- alpha-lithium aluminium oxide, (0001) biaxial strain, ε∥ = +2%, ε⊥ = 0: rigid-ion Morse (force field) E_strain 10.75 meV per atom, average in-plane normal stress (+ tensile, − compressive) 10.34 GPa
- Sn2GeSe6 in C2/m, +2.4% biaxial strain in the (001) plane: PBE+D3(BJ) E_strain 5.818 meV per atom, average in-plane normal stress (+ tensile, − compressive) 1.506 GPa